Within DD-RSH-CAM with spin-orbit coupling, CuSi2P3 (space group Cc) is found to have a calculated bandgap difference (lowest direct − fundamental, DD-RSH-CAM) of 0.00 eV.

La4Ti2SnO12 (space group R-3) was studied in DD-RSH-CAM with spin-orbit coupling, where its calculated bandgap difference (lowest direct − fundamental, DD-RSH-CAM) equals 0.00 eV.